Simulation summary

LDA run on NbTa3C4 [R-3m] finished: cell volume per atom = 10.8 Å^3/atom
PET-MAD-S 1.6 (machine-learned potential) run on Ga2B3N3As2 [Cm] finished: cell volume per atom = 11.0 Å^3/atom
PBEsol run on ZrEuC4 [C2/m] finished: heat of formation = -0.10 eV/atom
GW (G₀W₀@PBE) run on GeSi7 [P-43m], ε_biax = -1.2% in the (001) plane finished: calculated minimum direct energy gap = 0.778 eV